Computed values

Ir7Cu (space group #225), gold substituting for copper (Au_Cu), substitution level 1/4
functional: DFT (r2SCAN)
substitutional energy: 1.18 eV

Ta10Nb (space group #12)
functional: hybrid DFT (HSE06)
remark: doubtful: it includes the strain energy of another functional's geometry
formation energy per atom: 0.00 eV/atom

In6P5As (space group #115), antimony substituting for phosphorus (Sb_P) (site 2 of 3), substitution level 1/10
functional: r2SCAN+SOC
remark: doubtful: it includes the strain energy of another functional's geometry
substitutional energy: 0.58 eV

La2Y2Ge2O(100) (space group #139), 6.8 Å thick film
functional: HISS
workfunction: 3.24 eV